Calculated properties

When trigonal Hf3Pt2NiGe3 in P3m1 is calculated with DFT-PBEsol, the lowest Γ-point phonon frequency excluding acoustic modes (imaginary reported as negative) is 63.66 cm^-1. We ran MACE-MPA-0 (machine-learned potential) on orthorhombic W5V3 in Cmmm and found that its lowest Γ-point phonon frequency excluding acoustic modes (imaginary reported as negative) is 139.4 cm^-1. We ran PET-OMAD-S (machine-learned potential) on orthorhombic Ta2SiGe in Pmmm and found that its lowest Γ-point phonon frequency excluding acoustic modes (imaginary reported as negative) is -102.3 cm^-1. When orthorhombic Au9Zn2Cu in Cmmm is calculated with DFT-PBEsol, the lowest Γ-point phonon frequency excluding acoustic modes (imaginary reported as negative) is 53.86 cm^-1.